Crystal	Space group	Theory	Result
monoclinic InSbSe$_2$	Cm, No. 8	PET-OMAD-S (machine-learned potential)	G$_H$ 13.53 GPa; Hill-averaged Young's modulus 36.29 GPa; Voigt-Reuss-Hill Poisson ratio ν$_{VRH}$ 0.341; longitudinal sound speed in the polycrystalline material 3.016 km s⁻¹; transverse elastic wave velocity in the polycrystal 1.482 km s⁻¹; Debye temperature from elastic wave velocities 166.0 K
tetragonal GeN$_4$SiSr$_2$	I$\bar{4}$, No. 82	SevenNet-l3i5 (machine-learned potential)	G$_H$ 55.85 GPa; Hill-averaged Young's modulus 145.2 GPa; ω$_{max}$(Γ) of the simulation cell 802.1 cm⁻¹; mixing energy relative to SrGeN$_2$ and SrSiN$_2$ in the I$\bar{4}$2d structure 9.073 meV/atom; Voigt-Reuss-Hill Poisson ratio ν$_{VRH}$ 0.299; longitudinal sound speed in the polycrystalline material 6.319 km s⁻¹
monoclinic AlCa$_2$O$_6$Sb	C2/m, No. 12	SevenNet-0+D3(BJ) (machine-learned potential)	G$_H$ 75.07 GPa; Hill-averaged Young's modulus 194.6 GPa; Voigt-Reuss-Hill Poisson ratio ν$_{VRH}$ 0.296; longitudinal sound speed in the polycrystalline material 7.310 km s⁻¹; transverse elastic wave velocity in the polycrystal 3.933 km s⁻¹; Debye temperature from elastic wave velocities 585.8 K
tetragonal IrPtTaZn	I$\bar{4}$m2, No. 119	PET-OMat-S (machine-learned potential)	G$_H$ 88.58 GPa; Hill-averaged Young's modulus 235.7 GPa; elastic stiffness coefficient c$_{11}$ 291.8 GPa; elastic stiffness coefficient c$_{12}$ 213.5 GPa; elastic stiffness coefficient c$_{13}$ 172.7 GPa; elastic stiffness coefficient c$_{33}$ 393.0 GPa